{"formula": "CoZnTe2(10-10)", "sg": "P-3m1", "case": "slab thickness = 3.6 Å", "xc": "DFT-PBEsol", "work function [eV]": 4.36}
{"formula": "HfSn2", "case": "(0001) film, about 13 Å thick, with Sb for the outermost Sn", "xc": "DFT-PBEsol", "work function [eV]": 4.19}
{"formula": "Ti2NbCN2", "sg": "P-3m1", "case": "(10-10) surface, 7.9 Å film", "xc": "DFT-PBE", "work function [eV]": 3.88}
{"formula": "WRe", "case": "(010) film, about 9 Å thick ({110} on the underlying cubic axes), with Ru for the outermost Re", "xc": "DFT (LDA)", "work function [eV]": 5.17}